Computed values

the reaction Rh(cyclo[CH2CH2CHCHCH2CHCHCH])(EtCp)* → Rh(EtCp)* + cyclo[CH2CH2CHCHCH2CHCHCH]* on Rh(100) | rev-vdW-DF2 (remark: close to its periodic image, so may depend on the cell's size; the barrier may be far too high, as the path may not begin at the reactant's lowest pose; the path may not begin at the reactant's pose; DFT didn't follow the whole path; the saddle is mainly another motion than the bond's breaking) | stretched Rh-C bond length in the TS geometry (bond breaking) 2.53 Å | imaginary frequency of the transition state (magnitude, rigid slab) 12 cm-1 | net adsorbate charge at the transition state from Bader analysis -0.40 e | zero-point vibrational energy correction to the forward reaction barrier 0.03 eV